Simulation summary

| Compound | Space group | Theory | Remark | E_f [eV/atom] |
|---|---|---|---|---|
| monoclinic CuPt2Ru5Zn2 | C2 | r2SCAN+SOC | doubtful: it includes the strain energy of another functional's geometry | 0.08 |
| monoclinic AlCaGaIr | C2/m | PET-OMAD-S (machine-learned potential) | - | -0.63 |